Within PBEsol, a neutral vacant silicon site (VSi) in Rh₃Si₂ (space group P3̄m1) (30-atom supercell at -1% (0001) epitaxial strain) is found to have an electronic density of states near the Fermi level (within about 0.4 eV) of 0.417 states/eV per atom. A neutral vacant tantalum site (VTa) in TaWAl₆ (space group P4/mmm) (32-atom supercell) was studied in vdW-DF-C09 (remark: doubtful), where its electronic density of states near the Fermi level (within about 0.4 eV) equals 0.398 states/eV per atom.